Simulation summary

The (100) surface of HfTaSi (space group P4/nmm, tetragonal) (5.7 Å film) was studied in rev-vdW-DF2 (remark: doubtful: it includes the strain energy of another functional's geometry), where its surface energy equals 2.69 J/m².
Within PET-MAD-S 1.6 (machine-learned potential), Mo substituting for W (next to 8 V and 6 W) in TaV2W3 (space group P4/mmm) (1 in 12) is found to have a substitution energy of 0.03 eV.
Tl_Sn in Sn₂TiO₄ (space group P4₂/mbc, tetragonal) (1 in 8) was studied in MACE-MPA-0 (machine-learned potential), where its substitution energy equals 0.76 eV.
The (110) surface of Ti5Ru4Ga (space group P4/mmm) (8.7 Å film) was studied in r2SCAN, where its mean distance to the nearest neighbour equals 2.565 Å, its distance between the film's outermost nuclei equals 7.223 Å and its shortest distance between two atoms equals 2.428 Å.
Within HSE06, neutral v_Sr in Sr₂Pt₆BP (space group R-3m, rhombohedral) (30-atom cell, from the pure elements) (remark: doubtful: it includes the strain energy of another functional's geometry) is found to have a formation energy of 3.96 eV.
Ru₉Ir₅ (space group P3m1, trigonal) was studied in r2SCAN+D3(BJ)+SOC, where its density of states within about 0.4 eV of the Fermi level equals 0.844 states/eV per atom.
Within rev-vdW-DF2, Mo2V2S3Se5 (space group P3m1) is found to have a density of states within about 0.4 eV of the Fermi level of 0.357 states/eV per atom, a spin polarisation near the Fermi level of -14.32 % and a largest spin moment on one atom of 0.786 μB.
Within r2SCAN, Mo_Si in c-silicon (1 in 54) is found to have a substitution energy of 2.86 eV.
Within rVV10, a freestanding sheet of In₇GaSe₅S₃ (space group Pm, monoclinic) (1 layer) is found to have a hole mass (harmonic mean over directions) of 3.849 m_e.
Within PBEsol, a film with its surfaces parallel to the (100) planes of HfCuSi₂ (about 7 Å thick, with Ni for the outermost Cu) is found to have a density of states within about 0.2 eV of the Fermi level of 0.527 states/eV per atom.
V₂MoSi (space group P4₂/mmc, tetragonal) was studied in r2SCAN (remark: doubtful: the average over energy may be far from the value at the Fermi level itself, and can even change the other way), where its density of states within about 0.4 eV of the Fermi level equals 0.742 states/eV per atom.
Within PBEsol, O_P in In₄NPAs₂ (space group Pm, monoclinic) (1 in 4) is found to have a substitution energy of -1.84 eV.